Calculated properties

## Fe (space group Fm-3m, #225), (111) facet, 17.7 Å thick film
DFT-PBEsol results
remark: doubtful: the reference from which the result counts may be unsound
surface energy σ: 3.17 J m⁻²
experimental value: Fe (Im-3m): mean surface energy 1.95 J/m² (in ultra high vacuum or helium)

## PtNi6 (space group C2/m), (100) surface, 14.9 Å film
DFT-PBEsol results
remark: doubtful: it includes the strain energy of another functional's geometry
surface energy σ: 2.71 J m⁻²

## Li2ZrMoO6 (space group R-3), (11-20) surface, 5.1 Å film
vdW-DF2 results
remark: doubtful: it includes the strain energy of another functional's geometry
surface energy σ: 0.44 J m⁻²

## YInScAlN4 (space group Cm, #8), (010) facet, 8.8 Å thick film
DFT (LDA) results
remark: doubtful: it includes the strain energy of another functional's geometry
surface energy σ: 1.34 J m⁻²